Computed values

SrCdNi6O8 (Pm-3) by DFT-r2SCAN -> volume 10.3 Å³ per atom
MoWSe6 (Amm2) by r²SCAN+rVV10 -> volume 24.4 Å³ per atom
monoclinic Hf1 Ni2 Ti1 (P21/m) by DFT-PBEsol -> volume 14.5 Å³ per atom
monoclinic B2 Fe1 Ni2 (C2/m) by MACE-MPA-0 (machine-learned potential) (remark: doubtful: it relaxed to a cell whose proportions differ from the given one's by over 8%) -> volume 8.8 Å³ per atom
tetragonal As8 Ca4 Cu5 Mn1 Ni2 (I-42m) by PET-OMat-S (machine-learned potential) -> volume 17.7 Å³ per atom
tetragonal Cl2 I2 Mg1 Rb2 (I4/mmm) by DFT-HSE06 -> volume 34.8 Å³ per atom
monoclinic Cd2 Ga2 La2 Zn1 (Cm) by HSE12 -> volume 23.9 Å³ per atom
tetragonal Co2 N2 Sr1 (I4/mcm) by DFT-r2SCAN -> volume 15.0 Å³ per atom
monoclinic Al1 B3 N2 P2 (Cm) by SevenNet-0+D3(BJ) (machine-learned potential) -> volume 11.6 Å³ per atom
monoclinic As1 Sc5 Te5 (C2/m) by DFT-r2SCAN -> volume 26.4 Å³ per atom
hexagonal SrNiO3 (P63/mmc) by DFT-HSE06 -> volume 11.9 Å³ per atom
tetragonal Hf1 Pd2 Pt1 (I4/mmm) by DFT-PBEsol -> volume 15.7 Å³ per atom
monoclinic Hf1 O1 Zr2 (C2/c) by MACE-MPA-0 (machine-learned potential) -> volume 18.0 Å³ per atom
monoclinic Al2 In3 N3 P2 (Cm) by DFT-PBEsol -> volume 16.6 Å³ per atom
tetragonal Hg3 Te5 Zn2 (I-4m2) by Stillinger-Weber (force field) -> volume 31.5 Å³ per atom
orthorhombic B4 La3 (Immm) by DFT-r2SCAN -> volume 19.8 Å³ per atom
triclinic Bi3 S2 Sb3 Te7 (P1) by PET-OMat-S+D3(BJ) (machine-learned potential) (remark: doubtful) -> volume 31.1 Å³ per atom
monoclinic S1 Sb3 Sc1 Se4 Te1 (Pm) by rev-vdW-DF2 -> volume 27.2 Å³ per atom
triclinic Cs1 Hg3 Rb1 S8 Sn2 (P1) by r²SCAN+D3(BJ)-ATM -> volume 29.0 Å³ per atom
orthorhombic Ag2 Cu1 Zn3 (Cmmm) by DFT-r2SCAN -> volume 14.5 Å³ per atom
Sr2CaAg3 (P-3m1) by PET-OMAD-S (machine-learned potential) -> volume 27.0 Å³ per atom
tetragonal Ba2 In1 O4 (I4/mmm) by DFT-PBEsol -> volume 16.6 Å³ per atom
monoclinic Li1 O3 Ru1 (P21/m) by r²SCAN+rVV10 -> volume 11.2 Å³ per atom
rhombohedral hafnium diselenide (HfSe2) (R-3m) by PET-OMAD-S+D3(BJ) (machine-learned potential) -> volume 23.1 Å³ per atom